With optB88-vdW, we obtain for a slab model of the (110) surface of Au1 Ca1 In1 Mg1 (about 12 Å thick (on the ordered crystal's own axes), with Zn for the outermost In) (remark: doubtful) a near-Fermi-level density of states (DOS, window half-width ≈ 0.2 eV) of 0.585 states/eV per atom.